Simulation summary

rutile O2Sn, Ge incorporated on the Sn sublattice (GeSn), neutral, 1e20 defects/cm³ / PBEsol (partly with r²SCAN force constants) + T-matrix and Boltzmann transport (remark: the same calculation in r2SCAN missed its lab check) / average rate of phonon scattering by defects at 1.5 THz from bond-stiffness changes alone 0.18 ns⁻¹ / average rate of phonon scattering by defects at 2 THz from bond-stiffness changes alone 0.63 ns⁻¹ / average rate of phonon scattering by defects at 3 THz from bond-stiffness changes alone 8.4 ns⁻¹ / average rate of phonon scattering by defects at 4 THz from bond-stiffness changes alone 13 ns⁻¹ / average rate of phonon scattering by defects at 6 THz from bond-stiffness changes alone 20 ns⁻¹ / average rate of phonon scattering by defects at 8 THz from bond-stiffness changes alone 48 ns⁻¹
an extra Li atom in amorphous SiO2, charge +1, Fermi level at mid-gap, mean over cells' lowest sites / r²SCAN+rVV10 on r²SCAN geometries (remark: not checked against measurements; a learned potential made the glass) / insertion energy relative to bulk Li -1.85 eV / solution energy relative to a free lithium atom -3.47 eV
amorphous multicomponent oxide with In, Ga and Zn cations in a mole ratio of 1:3:2, Zn atom (neighbours O at 1.92, 1.94 and 2.05 Å; nearest metal Ga at 2.70 Å; 2.34 Å from the defect) at an O vacancy (charge +1; the missing O was bonded to 1 In, 1 Ga and 1 Zn; nearest metals In at 2.3 Å, Zn at 2.3 Å, Ga at 2.6 Å, Zn at 3.2 Å and Ga at 3.6 Å) / HSE06 on r²SCAN geometries (remark: not checked against measurements; a learned potential made the glass; it may ionize in a larger cell; the isotropic part lacks core polarization; this form is never the stable one in HSE06) / contact hyperfine coupling to the Zn-67 nucleus 184 MHz / ⁶⁷Zn hyperfine principal value (smallest in magnitude) 177 MHz / intermediate-magnitude principal value of the ⁶⁷Zn hyperfine tensor 178 MHz / largest-magnitude ⁶⁷Zn A-tensor principal component 195 MHz
TiI* -> Ti* + I* on Ti5Si3(0001) terminated by both Si and Ti / optB88-vdW//rev-vdW-DF2 (remark: the same calculation in rev-vdW-DF2 missed its lab check; the saddle has no imaginary mode on a rigid slab) / activation barrier relative to the adsorbed reactant 0.11 eV
low-density non-crystalline InGaZnO4 (mass density 4.75 g/cm³), Ga atom (bonded to 4 O; 2.75 Å from the defect) at an O vacancy (charge +2; the missing O was bonded to 1 In, 1 Ga and 1 Zn; nearest metals In at 2.3 Å, Zn at 2.4 Å, Ga at 2.7 Å, Zn at 2.9 Å and Zn at 3.5 Å) / r²SCAN (remark: not checked against measurements; a learned potential made the glass; includes a lasting rearrangement of the glass; without the cell's charged background, about 0.2 eV higher per unit of positive charge; with the core hole its sign may differ) / initial-state Ga 1s binding energy relative to the average for gallium in the defect-free film 0.59 eV / initial-state contribution to the Ga 1s binding energy shift, referenced to the same atom with no defect present 0.55 eV
CH3C(CH2)CH2(ads) → CH3C(CH)CH2(ads) + H(ads) on Al-terminated Al3Ta(110) / rev-vdW-DF2 (remark: this method missed its lab check) / activation barrier relative to the adsorbed reactant 1.43 eV
m-HfO2, interstitial H complexed with C incorporated on the O sublattice (H_i–C_O), charge 0, spin 1/2, on the O site with 3 Hf at a mean 2.08 Å, about C1 symmetry, nucleus: C with 1 H at 1.10 Å and 3 Hf at 2.18 to 2.30 Å, part of the defect and with the most spin / HSE (remark: this charge is never the stable one) / smallest-magnitude principal value of the ¹³C hyperfine tensor -12.8 MHz / principal ¹³C hyperfine coupling constant of intermediate magnitude -15.1 MHz / ¹³C hyperfine tensor eigenvalue with the largest absolute value 177 MHz / part of the ¹³C hyperfine constant a_iso due to core-electron spin polarization -72.5 MHz
Cu in Fm-3m, V on Cu's site / PBEsol + defect scattering theory (remark: the functionals differ widely) / dilute-limit defect resistivity per at.% 12.9 μΩ cm per at.%
(101) surface of α-cristobalite SiO2 with a single-silanol density of 4.9 nm⁻², C atom (in C9H27N3Sn; bonded to 3 H and N; one of 6 alike) of reacted Sn(iPr)(NMe2)3 (turned into C9H27N3Sn (with H2 from the slab, on O)), coverage 0.61 per nm² / PBEsol ΔSCF on r²SCAN+rVV10 geometries (remark: not checked against measurements; other products may be lower) / core-level C 1s binding-energy shift (relative to C bonded to 3 H and N in gaseous Sn(iPr)(NMe2)3) 0.80 eV
alpha-Ga2O3, As incorporated on the O sublattice (AsO), charge -1 / HSE / shortest As–Ga distance around As (×2) 2.20 angstrom / As–Ga bond-stretching stiffness for each of the 2 Ga atoms closest to As 17.0 eV/Å² / interatomic distance r(As–Ga) to the 3rd through 4th closest Ga atoms 2.26 angstrom / As–Ga stretching force constant for the 3rd to 4th nearest Ga atoms 13.4 eV/Å²
the gas-phase dissociative electron attachment e⁻ + NbFCl → NbCl⁻ + F / ωB97M-V//ωB97X-D3(BJ) (remark: not checked against measurements; a ground state's spin is unsure) / thermochemical threshold at 0 K 5.42 eV
gas-phase reaction Pt(PF3)3 → Pt(PF3)2 + PF3 / a collision-limit estimate on ωB97M(2)//PBE0-D3(BJ) (remark: not checked against measurements) / upper-bound log10 k(p→∞) at 200 °C, with k in s⁻¹ 3.7 / upper-bound log10 k(p→∞) at 300 °C, with k in s⁻¹ 6.3 / upper-bound log10 k(p→∞) at 400 °C, with k in s⁻¹ 8.1
gas-phase dissociative electron attachment e⁻ + Sn(nBu)Cl2 → Sn(nBu)Cl + Cl⁻ / r²SCAN-D4//ωB97X-D3(BJ) (remark: not checked against measurements) / thermochemical threshold at 0 K -0.83 eV
aqueous-phase hydrolysis of the Ge-O linkage by H3O⁺ in the Ge(OH)3-OGe(OH)3 cluster representing GeO2, 3 further explicit waters, etchant at 1 mol/L, associative path / ωB97M-V/SMD//B3LYP-D4 (remark: this method missed its lab check; the change with temperature is unreliable; probably too high, as the hydronium must stay beside the bond) / free energy of activation ΔG_act (80 °C, max. rise from reactants or any prior minimum) 67.9 kJ mol⁻¹ / per-bond log10 TST rate (rate in s⁻¹) for 1 M etchant at T = 80 °C 2.8 / free energy of activation ΔG_act (160 °C, max. rise from reactants or any prior minimum) 86.8 kJ mol⁻¹ / per-bond log10 TST rate (rate in s⁻¹) for 1 M etchant at T = 160 °C 2.5
gas-phase dissociative electron attachment e⁻ + CrO2H(OiPr) → Cr(O)H(OiPr)⁻ + O / r²SCAN-D4//ωB97X-D3(BJ) (remark: not checked against measurements; the double hybrid and the other functionals disagree) / thermochemical threshold at 0 K 4.02 eV
O monovacancy near the interface of Al2O3-capped, As-terminated In0.5Ga0.5As(001), 1.0 Å into the amorphous Al2O3 from interface 1, the upper As-terminated (001) face of In0.5Ga0.5As against Al2O3 / TASK (remark: one site in one model; shallow levels aren't counted; includes a wider rearrangement of the stack) / stable charge state q for E_F anywhere in the In0.5Ga0.5As band gap 0.00 e
rs-AlN with 16.7 cation% Ca and 8.33 cation% Ta, stress-free, one quasi-random Al36Ca8Ta4N48 cell / GGA-PBEsol (remark: the same calculation in r2SCAN+rVV10 missed its lab check) / energy above the wurtzite phase 175.4 meV per formula unit
Ta on Pd(111) in pseudomorphic registry / rev-vdW-DF2 (remark: the same calculation in r2SCAN+rVV10 missed its lab check on wetting) / formation energy per atom of monolayer 1 relative to the unstrained bulk metal (negative = wetting) 0.28 eV / ΔE per atom for adding monolayer 2 from unstrained bulk metal 0.01 eV / ΔE per atom for adding monolayer 3 from unstrained bulk metal 0.27 eV / energy per unit area to cover the bare substrate with one monolayer taken from the bulk metal 0.67 J/m² / per-atom atomization energy of the first adsorbed monolayer, to free atoms and the bare substrate 7.98 eV / ΔE_bury per atom (first ML beneath one substrate layer) -1.14 eV
beta-Si3N4 in P63/m, Sb on Si's site / HSE / shortest Sb–N separation, defect charge +1 1.92 angstrom / Sb off-site displacement, q = +1 0.09 angstrom / shortest Sb–N separation, defect charge -1 2.03 angstrom / Sb off-site displacement, q = -1 1.68 angstrom / shortest Sb–N separation, defect charge -3 2.10 angstrom / Sb off-site displacement, q = -3 1.95 angstrom
the reaction SiH2Cl2* → SiHCl2* + H* on Mo(111) / RPBE//rev-vdW-DF2 (remark: not checked against measurements) / ΔE_rxn (species adsorbed separately) -0.80 eV
bare Ru(0001), tetrakis(dimethylamido)hafnium adsorbed on a full inhibitor layer of N,N-dimethylaniline (bound by PhNMe2 → C8H10N* + ½ H2; 1.9 per nm²), less one molecule per cell,, 1.57 nm² cell / r²SCAN+rVV10 / shortest distance from the molecule's N to the surface's Ru 2.18 angstrom / shortest distance from the molecule's Hf to the surface's Ru 3.01 angstrom / z-position of the precursor Hf relative to the top heavy atom of the undisturbed layer -0.6 angstrom / Q_Bader(adsorbate) -0.02 e
AlHCl2(ads) → AlHCl(ads) + Cl(ads) on the Ni(111) surface / optB88-vdW//rev-vdW-DF2 (remark: the same calculation in rev-vdW-DF2 missed its lab check; DFT didn't follow the whole path) / activation barrier relative to the adsorbed reactant 0.03 eV / E_TS relative to the gas-phase reactant -1.70 eV
O/PdSi(010), MnP-type substrate, O coverage of 8.0 atoms/nm² after random deposition and anneal, mean of 2 samples, 137 Å² surface cell / LAK + Boltzmann transport (remark: the same calculation in r2SCAN missed its lab check on pure metals) / diffusivity of surface scattering, 1 - p (0 if perfectly specular) 0.887 / ⟨Δρ·d⟩ per surface, average over current directions, thick film 20.08 μΩ cm nm / (ρ − ρ_bulk)·d per surface of a thick film, current parallel to [100] 15.03 μΩ cm nm / (ρ − ρ_bulk)·d per surface of a thick film, current parallel to [001] 25.14 μΩ cm nm
RuAl (CsCl prototype), Σ3 (111)[1-10] symmetric tilt grain boundary, Ti on Ru site, most stable site, one solute atom per 0.62 nm² / r²SCAN / r_min(Ti–Ru) measured from the solute 2.26 angstrom / r_min(Ti–Al) measured from the solute 2.64 angstrom / QTAIM charge of the Ti solute 1.18 e / Hirshfeld-projected local moment on the Ti impurity atom 0.00 μ_B / Voronoi atomic volume of segregated Ti 14.1 Å³
clean ZrN(100) surface with an adsorbed Rh_2 cluster, lowest flat-lying form / r²SCAN+rVV10 / smallest Rh-Rh separation within the cluster 2.74 angstrom / shortest distance to a surface N atom 1.97 angstrom / Bader net charge on the supported cluster (positive = electron-deficient) -1.33 e / net Hirshfeld spin moment of the cluster 0.6 μ_B / metal–support adhesion energy of the whole cluster, with the free cluster held in its adsorbed shape (positive if bound) 7.92 eV
Si-F bond breaking in Si(OH)F2-F (etch species: OH⁻, solvent: water), 3 further explicit waters, etchant at 1 mol/L, an alternative to the lowest path found, associative path / ωB97M-V/SMD//B3LYP-D4 (remark: this method missed its lab check) / free energy of activation ΔG_act (25 °C, max. rise from reactants or any prior minimum) 52.6 kJ mol⁻¹
Rh in No. 225, freestanding (111) thin film (t = 0.66 nm), 3 atomic layers, with 8 Cl atoms/nm² adsorbed in an ordered layer on the top face / RPBE on rescaled r²SCAN geometries (remark: this method missed its lab check on elements' work functions) / work function Φ averaged over both faces 4.99 eV
the coincidence interface of Rh(111) with N-terminated TiN(111), matched at 16:13 surface cells, rotated by 13.9°, TiN strained by -0.4% and -0.4% / r²SCAN (remark: not checked against measurements; an idealized interface) / cleavage energy within the Rh, with the interfacial Rh layer remaining attached 4.41 J/m²
rhombohedral GeTe, Co incorporated on the Ge sublattice (CoGe) / r²SCAN+rVV10 with HSE06 band edges (remark: such peaks were too low in GaN; this method missed its lab check on levels) / emission peak energy for radiative hole capture in charge state -3 0.32 eV
product complex of the gas-phase oxygen transfer Ru(PhEt) + N2O → RuO(PhEt) + N2, triplet; PhEt: ethylbenzene / PW6B95-D3(BJ)//ωB97X-D3(BJ) (ωB97X-V for some structures) (remark: not checked against measurements) / enthalpy relative to the separated reactants at 298 K -294.2 kJ mol⁻¹
amorphous multicomponent oxide with In, Ga and Zn cations in a mole ratio of 2:1:1, O atom (bonded to 4 In; 3.12 Å from the defect) at an O vacancy (charge 0; the missing O was bonded to 1 In, 1 Ga and 1 Zn; nearest metals Zn at 1.5 Å, Ga at 1.7 Å, In at 2.1 Å, Ga at 2.9 Å and Zn at 3.5 Å) / HSE06 on r²SCAN geometries (remark: such values missed their lab check; a learned potential made the glass) / ¹⁷O quadrupole coupling constant (C_Q) 2.61 MHz
transfer of one hydrogen atom from adsorbed C2H5 to the Mo/N-terminated β-Mo2N(001) surface to leave adsorbed CH3CH / harmonic transition-state theory on rev-vdW-DF2 (remark: this method missed its lab check on barriers) / 200 °C forward rate constant, log10(k/s⁻¹) 7.9 / 300 °C forward rate constant, log10(k/s⁻¹) 8.8 / 400 °C forward rate constant, log10(k/s⁻¹) 9.4 / log10(k_rev/s⁻¹) at 300 °C, per site at unit coverages 5.5